Calculated properties

Within hybrid DFT (HSE06), Pt2Pd3 (space group I4/mmm, #139) ((110) in-plane biaxial strain of +1.5%) is found to have a computed electronic band gap of 0.00 eV. Within DFT (PBEsol), zinc-blende cadmium(II) telluride (uniaxial strain ε = +1% along [001]) is found to have a computed electronic band gap of 0.62 eV. When unstrained CdTe (F-43m) is measured, the band gap is 1.49 eV (300 K). CsScS2 (space group R-3m, #166) was studied in DFT (PBEsol), where its effective mass of electrons equals 0.49 m0. Within PBEsol+D3(BJ), Hg2Te2Se3S (space group Cm, #8) ((001) in-plane biaxial strain of -1.5%) is found to have a computed electronic band gap of 0.28 eV. Within PBEsol+DMFT, LaLuCu2O4 (space group P-3m1) is found to have a largest local d moment surviving at long times in the paramagnet of 0.000 μ_B and a maximum instantaneous local moment of a d shell of 0.386 μ_B. Within WC, Zr3N2 (space group R-3c, #167) is found to have a computed electronic band gap of 0.00 eV. ScRhGa5 (space group P4/mmm, #123) was studied in MS1, where its enthalpy of formation equals -0.62 eV atom⁻¹. BaSrMgB2S6 (space group Cm, #8) ((100) in-plane biaxial strain of +1%) was studied in r2SCANh, where its computed lowest direct band-gap energy E_dir equals 2.744 eV. Within DFT (PBEsol), LiNbO3-type zinc metagermanate (space group R3c, #161) (uniaxial strain ε = -2% along [11-20]) is found to have a lowest ω_opt(Γ) (< 0 if imaginary) of 124.6 cm-1, a ⟨ε_∞⟩ of 4.801 and a mean long-wavelength refractive index of 2.191. BeHg3TeS3 (space group R3m) (-2.4% uniaxial strain along [1-100]) was studied in DFT (LDA), where its E(ε) − E(0) equals 2.357 meV/atom and its uniaxial stress (tension positive) equals -1.212 GPa. Zr2ZnC (space group R-3m) was studied in PET-MAD-S 1.6 (machine-learned potential), where its lowest ω_opt(Γ) (< 0 if imaginary) equals 104.0 cm-1. LiSrTlCl6 (space group P312, #149) was studied in hybrid DFT (HSE06), where its computed lowest direct band-gap energy E_dir equals 3.148 eV. Sc6Al2CN (space group Fm-3m) was studied in DFT (PBEsol) (remark: without LO-TO splitting), where its highest phonon wavenumber at q = 0 (without LO–TO splitting) equals 543 cm-1. Within MACE-MPA-0 (machine-learned potential), MnFe2Ni (space group R-3m) is found to have a Voigt–Reuss–Hill shear modulus of 68.67 GPa, a VRH-averaged elastic modulus E of 179.4 GPa, a single-crystal elastic constant C11 of 283.0 GPa, a single-crystal elastic constant C12 of 120.3 GPa, a single-crystal elastic constant C13 of 64.72 GPa and a single-crystal elastic constant C33 of 326.0 GPa. LaRu (space group Pm-3m, #221) was studied in PBEsol+DMFT, where its largest local d moment surviving at long times in the paramagnet equals 0.130 μ_B, its maximum instantaneous local moment of a d shell equals 1.492 μ_B and its ratio of the quasiparticle effective mass to the band mass equals 1.186. Na2La2Se3S (space group Cm, #8) was studied in DFT (PBEsol), where its average volume per atom equals 27.0 A^3/atom. Within PET-OMat-S (machine-learned potential), CoCuAg8 (space group Cmmm) (remark: not the ground state) is found to have a lowest ω_opt(Γ) (< 0 if imaginary) of 65.48 cm-1. IrCuIn4 (space group P4/mmm, #123) was studied in DFT (PBEsol), where its ρλ along the c-axis equals 10.91 10⁻¹⁶ Ω m². Within DFT (r2SCAN), AlB2-type hafnium diboride (space group P6/mmm, #191) (uniaxial strain ∥ [1-100]: +2%, transverse dimensions constant) (remark: without LO-TO splitting) is found to have a highest phonon wavenumber at q = 0 (without LO–TO splitting) of 804 cm-1. CTe2 (carbon ditelluride) (space group Pa-3, #205) (under 1.5 GPa) was studied in rev-vdW-DF2, where its average volume per atom equals 32.1 A^3/atom. Ca2IrZn6 (space group P-3m1, #164) was studied in DFT (r2SCAN), where its enthalpy of formation equals -0.33 eV atom⁻¹. Within DFT (r2SCAN), Ti2PdNi3Al2 (space group P-4m2, #115) is found to have an average volume per atom of 13.2 A^3/atom. Within MS-PBEl, MgLa2SiO6 (space group I4/m) is found to have an average volume per atom of 11.2 A^3/atom. BaHfSbP (space group Cm, #8) was studied in optPBE-vdW, where its enthalpy of formation equals -0.96 eV atom⁻¹. Within DFT (PBEsol), Ag2InGaSe2Te2 (space group C2, #5) ((001) in-plane biaxial strain of +2%) is found to have a lowest ω_opt(Γ) (< 0 if imaginary) of 27.20 cm-1. Within DFT (r2SCAN), AgSbAsF12 (space group P1, #1) is found to have a density of states within about 0.4 eV of the Fermi energy of 0.201 states/eV per atom. Within MACE-MPA-0 (machine-learned potential), LiSrZnF6 (space group P312) (-0.75% biaxial strain in the (0001) plane) is found to have an average volume per atom of 14.1 A^3/atom. Within DFT (PBEsol), CsPdO6I (space group P312, #149) is found to have a lowest ω_opt(Γ) (< 0 if imaginary) of 51.91 cm-1, a ⟨ε_∞⟩ of 4.399 and a mean long-wavelength refractive index of 2.097. Within HISS, HfZrRuZn (space group I4/mmm) is found to have a lowest ω_opt(Γ) (< 0 if imaginary) of 101.3 cm-1. Within DFT (r2SCAN), BeZnCd2SeTe3 (space group Amm2, #38) is found to have a hole effective mass (harmonic mean over directions) of 0.255 m0, a maximum phonon frequency at Γ (simulation cell) of 433.8 cm-1 and a ΔE_mix vs. Amm2 Be2Cd2SeTe3 and Amm2 Zn2Cd2SeTe3 of -8.549 meV/atom. Within DFT (r2SCAN), Ca2Ti2SnSiO10 (space group C2, #5) ((010) in-plane biaxial strain of +1.5%) is found to have an average volume per atom of 12.6 A^3/atom. Ti2VSn (space group Ama2, #40) was studied in MACE-MPA-0 (machine-learned potential), where its average volume per atom equals 16.8 A^3/atom.